First-principles data

r2SCAN predicts that BaMgO2 [P3121] has a net spin moment of 0.00 Bohr magnetons per atom.

HSE06 + SOC predicts that the GaAs–ZnSe heterointerface (substrate: AlAs(110)) (remark: this method failed a lab check: barrier for electrons) has a CBO (ZnSe − GaAs) of 0.0739 eV. Experiment gives the interface of ZnSe with GaAs a conduction band offset of 0.26 eV (in size, (001) face, ZnSe on GaAs(001), Zn-rich interface, photoemission).

a dielectric-dependent hybrid + SOC gives β-Al0.25Ga1.75O3/β-Ga2O3 on β-Al0.75Ga1.25O3(001) a CBO (β-Ga2O3 − β-Al0.25Ga1.75O3) of -0.193 eV, a calculated bandgap of β-Al0.25Ga1.75O3 of 5.41 eV and a calculated bandgap of β-Ga2O3 of 5.21 eV.

r²SCAN+rVV10 with HSE06 band edges gives cubic CdS(110)/cubic CsHgF3(110) a VBO (CdS − CsHgF3) of 1.64 eV and a CBO (CdS − CsHgF3) of 1.42 eV.

r²SCAN+rVV10 gives tetragonal InGaSb2(100) [zincblende (110)] on top of orthorhombic BaSiN2(010) a work of interfacial separation of 0.358 J m-2, a shortest distance across the interface of 3.57 Å and an interface dipole barrier of 1.97 eV.

r²SCAN+rVV10 gives cubic CoCr2O4(110) on top of cubic InAs(110) a work of interfacial separation of 1.17 J m-2, a shortest distance across the interface of 2.14 Å and an interface dipole barrier of 0.0891 eV.

HSE06 gives Ba3Ga4O9 [P-1] a calculated E_gap of 4.68 eV.

r²SCAN+rVV10 with HSE06 band edges gives GeSe on phosphorene (remark: this method failed a lab check: barrier for holes) a VBO (phosphorene − GeSe) of -0.347 eV.

r2SCAN gives NiGe on a CdS(10-10) substrate an interfacial energy σ of 1.15 J m-2.

HSE06 + SOC predicts that In0.8125Ga0.1875P/In0.6875Al0.3125P on In0.625Al0.375As(001) has a CBO (In0.6875Al0.3125P − In0.8125Ga0.1875P) of 0.360 eV, a VBO (In0.8125Ga0.1875P − In0.6875Al0.3125P) of 0.105 eV, a calculated bandgap of In0.8125Ga0.1875P of 1.28 eV and a calculated bandgap of In0.6875Al0.3125P of 1.74 eV.

r²SCAN+rVV10 predicts that HfN(100)/single-layer HfS2 has an unrelaxed W_sep of 1.99 J m-2, an interface distance d of 2.62 Å, a contact work function of 2.24 eV and a ΔE_vac on adding the sheet of 2.74 eV.

r²SCAN+rVV10 predicts that fcc Au(111) on top of M'-GdTaO4(010) (remark: this method failed a lab check: work of separation) has a work of interfacial separation of 0.566 J m-2.

r²SCAN+rVV10 with HSE06 band edges gives HfS2 on ZrSe2 (remark: this method failed a lab check: barrier for holes) a VBO (ZrSe2 − HfS2) of 0.873 eV.

HSE06 predicts that Zn8TeSe7 [P-4m2] has a calculated E_gap of 2.24 eV.

r2SCAN gives K2Cd3F8 [R-3m] a calculated density of 3.96 g/cc, an energy relative to competing phases of 46 meV/atom and a crystal binding energy relative to isolated atoms of 3.53 eV atom⁻¹.

r²SCAN+rVV10 with HSE06 band edges gives monoclinic Nb2Se3(10-1) on a cubic Xe(110) substrate (remark: this method failed a lab check: a barrier's change between two metals on one substrate) an n-SBH of 3.72 eV and a p-SBH of 3.25 eV.

r²SCAN+rVV10 gives cubic Si(111) on top of hexagonal Al5C3N(0001) a shortest distance across the interface of 1.97 Å.

r²SCAN+rVV10 with HSE06 band edges predicts that I4/mmm Rb2HgO2(101) on Pmn21 Cu3AsS4(010) has a VBO (Rb2HgO2 − Cu3AsS4) of -0.0128 eV and a CBO (Rb2HgO2 − Cu3AsS4) of 2.41 eV.

r²SCAN+rVV10 with HSE06 band edges gives cubic LaN(100)/cubic Si(110), lattice match 4 a VBO (LaN − Si) of -0.562 eV and a CBO (LaN − Si) of -1.04 eV.

r²SCAN+rVV10 with HSE06 band edges predicts that cubic ZrRu(110) on a monoclinic CaTiSiO5(100) substrate (remark: this method failed a lab check: a barrier's change between two metals on one substrate) has an n-SBH of 0.398 eV and a p-SBH of 4.34 eV.

r²SCAN+rVV10 with HSE06 band edges predicts that P63/mmc MoSe2(0001) on P4/nmm LaOBr(001) has a VBO (MoSe2 − LaOBr) of 2.26 eV and a CBO (MoSe2 − LaOBr) of -1.37 eV.

r²SCAN+rVV10 predicts that cubic ScF3(100) on top of hexagonal WSe2(0001), lattice match 2 has a work of interfacial separation of 0.113 J m-2, a shortest distance across the interface of 2.98 Å and an interface dipole barrier of -0.361 eV.

r²SCAN+rVV10 with HSE06 band edges predicts that fcc Pb(110) on an orthorhombic PbO(100) substrate (remark: this method failed a lab check: a barrier's change between two metals on one substrate) has an n-SBH of 1.03 eV and a p-SBH of 1.87 eV. Measurements on Pb on PbO find a Schottky barrier for electrons of 0.95 eV (300 K, n-type).

r²SCAN+rVV10 with HSE06 band edges gives Au(111)/single-layer GeS (remark: this method failed a lab check: a barrier's change between two contacts, against spectra) an n-SBH of 1.29 eV and a p-SBH of 1.11 eV.